Simulation summary

At the r²SCAN+U level, tetragonal O4 Ta1 V1 [I41md, no. 109] (remark: without scattering by spins) shows a BTE-calculated LTC along the a axis at 300 K using r2SCAN+U of 11.53 W/(m K), a κ_lat,b (300 K, BTE, r²SCAN+U) of 11.53 W/(m K), a phonon thermal conductivity in the c direction at 300 K from the BTE with r2SCAN+U force constants of 10.98 W/(m K), a phonon thermal conductivity κ_ph in the direction where it is highest, from the Boltzmann equation with r2SCAN+U at 300 K of 11.53 W/(m K) and an average κ_L at 300 K without isotope scattering (r2SCAN+U, phonon BTE) of 11.35 W/(m K).

According to r²SCAN+D4, monoclinic F2 O11 Se6 [C2, no. 5] has a magnetic moment per atom of 0.0 Bohr magnetons per atom.

At the r2SCAN level, trigonal Ca2 P5 Th4 [P-3m1, no. 164] shows an average volume per atom of 27 Å3/atom.

According to an independent-particle absorption spectrum (r²SCAN+U, shifted to HSE06's gap), delafossite CuFeO2 [R-3m, no. 166] (gap: HSE06, wavelength: 589, thickness: 30) has a theoretical absorption onset offset E_onset − E_g of 0.20 eV, a refractive index at a wavelength of 589 nm of 3.52 and a birefringence (λ = 589 nm) of 0.899.